First-principles data

crystal & space group & case & functional & remark & substitution energy [eV] \\
\hline
hexagonal Nb$_3$S$_4$ & P6$_3$/m & Te on the S site (6-fold site), 1 of 16 replaced & LDA & doubtful: it includes the strain energy of another functional's geometry & 3.1 \\
Ca3Ni7B2 & C2/m & Co substituting for Ni (12-fold site), 1 in 21 & HSE & - & 1.1 \\
tetragonal MgHfAl$_2$ & P4/mmm & Cu on the Mg site, 1 of 8 replaced & r2SCAN+SOC & - & -0.3 \\
rock-salt TaC & Fm-3m & Cd substituting for Ta, 1 in 27 & GGA-PBEsol & - & 5.4 \\
SiC2N4 & Pn-3m & Pt substituting for Si, 1 in 8 & HSE & - & 9.5 \\
monoclinic ordered Hf$_{1.5}$Ti$_{1.5}$WSi$_4$ & Pm & Ga on the Si site (site 8 of 8), 1 of 16 replaced & GGA-PBEsol & - & 0.2 \\
monoclinic HfZrTiPd$_4$As$_4$ & Pm & Y on the Zr site, 1 of 4 replaced & HSE & doubtful: it includes the strain energy of another functional's geometry & -0.1 \\
Ga3AlPAs3 & Pc & Hg substituting for Al, 1 in 4 & MACE-MPA-0+D3(BJ) (machine-learned potential) & - & 1.1 \\
orthorhombic ScZnRhO$_4$ & Imma & Pb on the Rh site, 1 of 4 replaced & r²SCAN & - & 1.1 \\
monoclinic SrWO$_4$ & C2/c & Pb on the Sr site, 1 of 4 replaced & r²SCAN & - & 4.8 \\
tetragonal LaCuIrGe$_2$ & I-4m2 & Pd on the Ir site, 1 of 5 replaced & HSE & - & -0.7 \\
rhombohedral KBe$_2$BO$_3$F$_2$ & R32 & Ra on the K site, 1 of 4 replaced & GGA-PBEsol & - & 1.0 \\
orthorhombic ordered TiW$_{0.5}$Mo$_{0.5}$Te$_4$ & Pmm2 & Ta on the Mo site, 1 of 4 replaced & PET-OMat-S (machine-learned potential) & doubtful: it includes the strain energy of another functional's geometry & -0.3 \\
tetragonal ordered In$_{0.8}$Al$_{0.2}$As & I-4 & Ga on the In site, 1 of 16 replaced & PET-OMat-S (machine-learned potential) & - & -0.1 \\
SnTiO3 & Pm & Bi substituting for Sn, 1 in 6 & LDA & doubtful: it includes the strain energy of another functional's geometry & 1.2 \\
orthorhombic Pd$_{13}$Ag$_3$ & Amm2 & Li on the Pd site (site 5 of 7), 1 of 26 replaced & r²SCAN & - & -0.9 \\
zircon (ZrSiO$_4$) & - & Li on the Si site, 1 of 6 replaced & GGA-PBEsol & - & 10.7 \\
tetragonal CuHg$_2$BSe$_4$ & I-4 & Zn on the B site, 1 of 5 replaced & PBEsol+D3(BJ) & doubtful: it includes the strain energy of another functional's geometry & -0.5 \\
Ta$_2$AlC MAX phase & - & Li on the Ta site, 1 of 16 replaced & HSE & doubtful & 1.7 \\
CdAt3 & C2 & I substituting for At (site 1 of 4), 1 in 24 & LDA & doubtful: it includes the strain energy of another functional's geometry & -0.5 \\
tetragonal CuMn$_5$S$_8$ & I-4m2 & Ge on the Mn site (4-fold site), 1 of 10 replaced & optB88-vdW & doubtful: it includes the strain energy of another functional's geometry & 1.3 \\
CaScAu4Al2 & R-3m & Ga substituting for Al, 1 in 8 & GGA-PBEsol & - & 0.3 \\
monoclinic La$_3$Co$_2$Ge$_4$ & C2/m & Bi on the Ge site (3-fold site), 1 of 12 replaced & LDA & doubtful: it includes the strain energy of another functional's geometry & 0.9 \\
SnGe5SeTe5 & Pm & Ga substituting for Sn, 1 in 4 & HSE & doubtful: it includes the strain energy of another functional's geometry & 0.2 \\